First-principles data

crystal, system, theory, remark, result
unsupported 6-cation-layer slab model of the rutile (P42/mnm) TiO₂ (100) surface, "2×2 cell, with 5 HF taken up on each face per 54 Å² cell", LDA on r2SCAN+rVV10 geometries, not checked against measurements, "surface formation energy (mean of both faces, relative to the crystal and free HF at 0 K) -1.2 J m⁻²; [E(slab + n HF) − E(bare slab) − n E(HF)]/n -1.542 eV"
free-standing (010) slab of polar orthorhombic (Pca21) Hf₀.₅Zr₀.₅O₂ with 4 cation layers, "polar axis c, Hf and Zr in alternate planes, bare", HSE06 on r2SCAN+rVV10 geometries, not checked against measurements; it may have no barrier to the lower form; only metastable, surface formation energy (mean of both faces) 1.8 J m⁻²; excess energy over the monoclinic bulk crystal (space group P21/c) 816.7 meV per cation; absolute value of the vacuum-level discontinuity across the film 0.00 eV